At the r2SCAN-L level, ZnPbTi4N2 (No. 187) (-0.8% isotropic strain within the (0001) plane) shows a density of electronic states g(E) within roughly 0.2 eV on either side of the Fermi level of 0.588 states/eV per atom.